First-principles data

TiZr<sub>2</sub>Te<sub>6</sub> (C2/m, monoclinic), (20-1) facet, top layer 3 Te, then Zr<sub>2</sub>Ti
functional: r²SCAN+rVV10
surface energy σ: 0.18 J/m2

SrMnS<sub>2</sub>O<sub>8</sub> (R-3, rhombohedral), (10-11) facet, top layer O, then a half-occupied layer of Mn and O
functional: r²SCAN+U
surface energy σ: 0.51 J/m2

Ni5Sb2 (C2/m), (100) surface, ending in half a plane of Ni over NiSb, NiSb, 2 Ni and 2 Ni
functional: r2SCAN
surface energy σ: 1.35 J/m2

TiCa<sub>2</sub>O<sub>4</sub> (Fddd, orthorhombic), (010) facet, top layer 2 O, then Ca
functional: r2SCAN
surface energy σ: 0.94 J/m2

RuYB<sub>2</sub> (Pnma, orthorhombic), (001) facet, top layer Ru, then Y
functional: r2SCAN
surface energy σ: 2.48 J/m2

Cu3Mo2O9 (P-1), (010) surface, ending in O over O and Mo
functional: r2SCAN
surface energy σ: 0.47 J/m2

orthorhombic RuSrO<sub>3</sub>, (001) facet, top layer 2 O, then O
functional: r2SCAN
surface energy σ: 1.35 J/m2

Yb<sub>2</sub>Ge (Pnma, orthorhombic), (001) facet, top layer Yb, then Ge
functional: r2SCAN
surface energy σ: 0.87 J/m2